First-principles data

Q: What does PET-OMat-S (machine-learned potential) give for HfTiLiCuSn4 [Pmm2]?
A: The formation energy is -0.22 eV per atom.

Task: estimate the SevenNet-0 (machine-learned potential) result for tetragonal CsLaTi2O6 [P4/mmm, tetragonal].
Answer: formation energy -2.96 eV per atom

Q: What does DFT-PBEsol give for orthorhombic Cu3Co4Ni5 [Pmm2, orthorhombic]?
A: The formation energy is 0.09 eV per atom.

Task: estimate the DFT (LDA) result for triclinic C10H10O4S2 [P-1, triclinic] (remark: doubtful: it includes the strain energy of another functional's geometry).
Answer: formation energy -0.44 eV per atom

Task: estimate the DFT-r2SCAN result for Pd4In3Sn3 [P2/c].
Answer: formation energy -0.42 eV per atom

Q: What does DFT-PBEsol give for orthorhombic La2NiO4 [Cmce, orthorhombic]?
A: The formation energy is -2.72 eV per atom.

Task: estimate the PET-OMat-S (machine-learned potential) result for tetragonal MoAl2 [I4/mmm, tetragonal].
Answer: formation energy -0.12 eV per atom

Task: estimate the DFT-HSE06 result for trigonal K2Li4UO6 [P-3m1, trigonal].
Answer: formation energy -2.22 eV per atom

Q: What does MS-PBEl give for monoclinic C2H4O2SSe [Pc, monoclinic] (remark: doubtful: it includes the strain energy of another functional's geometry)?
A: The formation energy is -0.29 eV per atom.

Q: What does PET-MAD-S 1.6+D3(BJ) (machine-learned potential) give for hexagonal RbTlSc2S4 [P-6m2, hexagonal]?
A: The formation energy is -1.91 eV per atom.

Q: What does DFT-r2SCAN give for tetragonal FeRh2Ga3 [P4/mmm, tetragonal]?
A: The formation energy is -0.44 eV per atom.

Q: What does DFT (LDA) give for rhombohedral Ga13P2 [R-3m, rhombohedral]?
A: The formation energy is 0.09 eV per atom.

Task: estimate the BEEF-vdW result for hexagonal NdZnAl [P-62m, hexagonal] (remark: doubtful: it includes the strain energy of another functional's geometry).
Answer: formation energy -0.34 eV per atom

Q: What does MACE-MPA-0 (machine-learned potential) give for tetragonal Cu2MnSiSe4 [I-42m, tetragonal]?
A: The formation energy is -0.36 eV per atom.

Task: estimate the DFT-r2SCAN result for monoclinic CsY5S8 [C2/m, monoclinic].
Answer: formation energy -2.36 eV per atom

Task: estimate the DFT-PBEsol result for tetragonal LiZn2AlSe4 [I-4, tetragonal].
Answer: formation energy -0.85 eV per atom

Task: estimate the DFT-r2SCAN result for GaAl4N5 [Imm2].
Answer: formation energy -1.47 eV per atom

Task: estimate the DFT-PBEsol result for rhombohedral Hf3Sn2O10 [R-3m, rhombohedral].
Answer: formation energy -2.72 eV per atom

Q: What does DFT-r2SCAN give for hexagonal SrNiPdSi [P-6m2, hexagonal]?
A: The formation energy is -0.59 eV per atom.

Task: estimate the PET-MAD-S 1.6 (machine-learned potential) result for hexagonal niobium monocarbide [P63/mmc, hexagonal].
Answer: formation energy -0.69 eV per atom
In the lab, NbC (fcc, Fm-3m) shows a formation enthalpy of -140.6 kJ/mol (298 K).

Q: What does DFT-PBEsol give for cubic V6NiSi [Pm-3, cubic]?
A: The formation energy is -0.31 eV per atom.

Q: What does DFT-HSE06 give for PtWTe4 [R-3m] (remark: doubtful: it includes the strain energy of another functional's geometry)?
A: The formation energy is -0.11 eV per atom.

Task: estimate the DFT-r2SCAN result for CoCu5Al [I4mm] (remark: doubtful: it includes the strain energy of another functional's geometry).
Answer: formation energy 0.01 eV per atom

Task: estimate the DFT-HSE06 result for tetragonal TaPt7 [I4/mmm, tetragonal] (remark: doubtful: it includes the strain energy of another functional's geometry).
Answer: formation energy -0.51 eV per atom

Q: What does SCAN give for tetragonal BaSr2CdSb2O [I4mm, tetragonal] (remark: doubtful: it includes the strain energy of another functional's geometry)?
A: The formation energy is -1.37 eV per atom.

Task: estimate the TM result for orthorhombic Rh2PbAs [Pmc21, orthorhombic] (remark: doubtful: it includes the strain energy of another functional's geometry).
Answer: formation energy -0.25 eV per atom

Task: estimate the RPA@r2SCAN result for trigonal AlB2N2Sb [P3m1, trigonal].
Answer: formation energy -0.01 eV per atom

Q: What does MACE-MPA-0 (machine-learned potential) give for rhombohedral VBSe [R-3m, rhombohedral] (remark: doubtful: it includes the strain energy of another functional's geometry)?
A: The formation energy is -0.67 eV per atom.

Q: What does SCAN+rVV10 give for PbSn2Se2Te [P3m1]?
A: The formation energy is -0.37 eV per atom.

Task: estimate the DFT-r2SCAN result for trigonal TlGeBiI6 [P312, trigonal].
Answer: formation energy -0.65 eV per atom

Task: estimate the DFT (LDA) result for triclinic H3CdSBr3 [P1, triclinic].
Answer: formation energy -0.74 eV per atom

Q: What does vdW-DF3-opt2 give for orthorhombic NbIr [Pmma, orthorhombic] (remark: doubtful: it includes the strain energy of another functional's geometry)?
A: The formation energy is -0.53 eV per atom.